Simulation summary

alpha-HgI₂ (No. 137), conduction electrons by HSE06 + SOC -> Seebeck coefficient at 900 K (doping 1e+18 per cm³) -450 μV/K, Seebeck coefficient at 900 K (doping 1e+19 per cm³) -258 μV/K, Seebeck coefficient at 900 K (doping 1e+20 per cm³) -109 μV/K
Sr₃ScP₃ (No. 62), at 600 kelvin by r2SCAN+rVV10 -> frequency below which heat is carried (50%) 48 cm-1, frequency below which heat is carried (90%) 148 cm-1
Gd₂HfO₅ (No. 62), at 600 kelvin by r2SCAN meta-GGA -> lattice thermal conductivity 3.2 W/(m K), isotopically pure lattice thermal conductivity 3.2 W/(m K), lattice thermal conductivity in 100 nm grains 2.4 W/(m K), lattice thermal diffusivity 1.2 mm²/s, isochoric heat capacity 2.64 MJ/(m³ K), heat capacity weighted anharmonic linewidth percent of frequency 5.4
C₄H₁₄N₂O₁₀Te₂V₂ (No. 2) by r2SCAN+U+rVV10 and r2SCAN+U -> strongest infrared line 2997 cm-1, strongest infrared line's intensity 3674 km/mol, total infrared intensity 23458 km/mol, highest polar longitudinal frequency 3372 cm-1
Ca2Sb (I4/mmm), electrons by r2SCAN + SOC (remark: The undoped crystal's own electrons and holes change the coefficient by 10 μV/K or more up to 10¹⁹ per cm³ at 300 K, up to 10²⁰ at 600 K and up to 10²⁰ at 900 K, and the second set's often at heavier doping and lower temperature too. Those values hang on the gap, and on giving electrons and holes the same relaxation time. r2SCAN usually makes a gap too narrow. HSE06 gives these bands a gap of 0.43 eV) -> Seebeck coefficient at 300 K (doping 1e+18 per cm³) -68 μV/K, Seebeck coefficient at 300 K (doping 1e+19 per cm³) -123 μV/K, Seebeck coefficient at 300 K (doping 1e+20 per cm³) -136 μV/K, Seebeck coefficient at 300 K (doping 1e+21 per cm³) -25 μV/K
LuCuO₂ (No. 194) by r2SCAN meta-GGA -> electronic permittivity 4.80, ionic permittivity 5.70, refractive index 2.19, birefringence 0.176, reflectance below the gap 0.139, electronic polarisability 7.72 Å³ per formula unit
HfTaO₃N (No. 4), at 600 kelvin by r2SCAN meta-GGA -> frequency below which heat is carried (50%) 76 cm-1, frequency below which heat is carried (90%) 229 cm-1
Pd₅AgP (No. 123) by r2SCAN meta-GGA (remark: without LO-TO splitting) -> highest zone-center phonon frequency 317 cm⁻¹
AlAsTe (No. 29), at 600 kelvin by r2SCAN meta-GGA -> frequency below which heat is carried (50%) 63 cm-1, frequency below which heat is carried (90%) 99 cm-1
ordered Sc₀.₁₂₅Ga₀.₈₇₅N (No. 8), conduction electrons by r2SCAN + SOC -> Seebeck coefficient at 600 K (doping 1e+18 per cm³) -383 μV/K, Seebeck coefficient at 600 K (doping 1e+19 per cm³) -195 μV/K, Seebeck coefficient at 600 K (doping 1e+20 per cm³) -62 μV/K
MgGaAlTe₄ (No. 82), conduction electrons by HSE06 + SOC -> highest power factor over relaxation time (with a coefficient of at least 100 microvolt per K, 300 K) 2.3 ×10¹⁰ W/(m K² s), highest power factor over relaxation time (with a coefficient of at least 100 microvolt per K, 600 K) 8.2 ×10¹⁰ W/(m K² s), highest power factor over relaxation time (with a coefficient of at least 100 microvolt per K, 900 K) 26 ×10¹⁰ W/(m K² s)
CuMo₂SbO₈ (No. 15), at 300 kelvin by r2SCAN meta-GGA -> lattice thermal conductivity (a) 1.4 W/(m K), lattice thermal conductivity (b) 1.8 W/(m K), lattice thermal conductivity (c) 2.4 W/(m K)
MgHgSeS (No. 160), p-type carriers by HSE06 + SOC -> Seebeck coefficient at 600 K (doping 1e+18 per cm³) 564 μV/K, Seebeck coefficient at 600 K (doping 1e+19 per cm³) 368 μV/K, Seebeck coefficient at 600 K (doping 1e+20 per cm³) 190 μV/K, Seebeck coefficient at 600 K (doping 1e+21 per cm³) 80 μV/K
AgBiW₂O₈ (No. 82) by r2SCAN meta-GGA (remark: signs depend on the cell's orientation) -> Pockels coefficient (r51) 3.54 pm/V, Pockels coefficient (r41) -3.24 pm/V, Pockels coefficient (r13) 0.74 pm/V, Pockels coefficient (r63) -0.45 pm/V
CuAlHfS₄ (No. 74), conduction electrons by r2SCAN + SOC (remark: The undoped crystal's own electrons and holes change the coefficient by 10 μV/K or more up to 10¹⁸ per cm³ at 600 K and up to 10¹⁹ at 900 K, and the second set's often at heavier doping and lower temperature too. Those values hang on the gap, and on giving electrons and holes the same relaxation time. r2SCAN usually makes a gap too narrow. HSE06 gives these bands a gap of 1.08 eV) -> highest power factor over relaxation time (with a coefficient of at least 100 microvolt per K, 300 K) 2.2 ×10¹⁰ W/(m K² s), highest power factor over relaxation time (with a coefficient of at least 100 microvolt per K, 600 K) 7.0 ×10¹⁰ W/(m K² s), highest power factor over relaxation time (with a coefficient of at least 100 microvolt per K, 900 K) 19 ×10¹⁰ W/(m K² s)
Ti2Pd3 (Cmcm), at 300 K by r2SCAN meta-GGA -> cubic forces at classical thermal displacements percent of harmonic 18, four phonon percent of heat carrying phonons scattering 11, tunnelling percent of conductivity 10